r2SCAN meta-GGA predicts that Ta3Nb4Co6 in R-3m has an average on-site plus induced spin moment μs per Co of 0.87 Bohr magnetons.

r2SCAN+rVV10 predicts that barium silver gold selenide (BaAgAuSe2) in No. 67 has an n-type DOS effective mass of 1.0 m₀, an effective density of states in the conduction band at room temperature of 2.7e+19 cm^-3, an energy separation to the next conduction band of 0.08 eV, a hole effective mass of 0.36 m₀, a hole density-of-states effective mass of 0.47 m₀ and an effective density of states at the valence band edge at room temperature of 8.1e+18 cm^-3.